{"compound": "Gd(SO₄)F", "space_group": "Pnma", "method": "DFT (r2SCAN)", "gap slope with pressure [meV/GPa]": 78.0, "theoretical gap slope with log volume [eV]": -8.05, "theoretical least direct gap slope with log volume [eV]": -8.05, "log moment slope with log volume": 0.01, "hydrostatic bulk modulus [GPa]": 103}
{"compound": "PbZrF₆", "space_group": "Cmme", "method": "DFT (r2SCAN)", "gap slope with pressure [meV/GPa]": 41.1, "theoretical gap slope with log volume [eV]": -3.00, "theoretical least direct gap slope with log volume [eV]": -3.41, "hydrostatic bulk modulus [GPa]": 72.9}
{"compound": "In₂SnO₅", "space_group": "Pnma", "method": "DFT (r2SCAN)", "gap slope with pressure [meV/GPa]": 33.2, "theoretical gap slope with log volume [eV]": -5.86, "theoretical least direct gap slope with log volume [eV]": -6.63, "hydrostatic bulk modulus [GPa]": 176}
{"compound": "ZrTeO5", "space_group": "C2/c", "method": "DFT (r2SCAN)", "gap slope with pressure [meV/GPa]": 49.4, "theoretical gap slope with log volume [eV]": -9.99, "theoretical least direct gap slope with log volume [eV]": -10.9, "hydrostatic bulk modulus [GPa]": 202}
{"compound": "Ba3Tb2O5Cl2", "space_group": "I4/mmm", "method": "DFT (r2SCAN)", "remark": "4f levels left out", "gap slope with pressure [meV/GPa]": -19.2, "theoretical gap slope with log volume [eV]": 1.35, "theoretical least direct gap slope with log volume [eV]": 1.29, "hydrostatic bulk modulus [GPa]": 70.5}
{"compound": "RbLiO", "space_group": "Pnma", "method": "DFT (r2SCAN)", "gap slope with pressure [meV/GPa]": 139, "theoretical gap slope with log volume [eV]": -4.63, "theoretical least direct gap slope with log volume [eV]": -4.96, "hydrostatic bulk modulus [GPa]": 33.2}
{"compound": "TlHoS₂", "space_group": "R3̄m", "method": "r²SCAN+rVV10", "remark": "4f levels left out", "gap slope with pressure [meV/GPa]": -14.1, "theoretical gap slope with log volume [eV]": 0.76, "hydrostatic bulk modulus [GPa]": 54.1}
{"compound": "KTl(CN)₄", "space_group": "I4₁/a", "method": "DFT (r2SCAN)", "gap slope with pressure [meV/GPa]": -114, "theoretical gap slope with log volume [eV]": 1.16, "theoretical least direct gap slope with log volume [eV]": 0.79, "hydrostatic bulk modulus [GPa]": 10.2}
{"compound": "LaMg₃As₃", "space_group": "R3̄", "method": "r²SCAN+rVV10", "gap slope with pressure [meV/GPa]": -11.6, "theoretical gap slope with log volume [eV]": 0.66, "theoretical least direct gap slope with log volume [eV]": 0.01, "hydrostatic bulk modulus [GPa]": 57.0}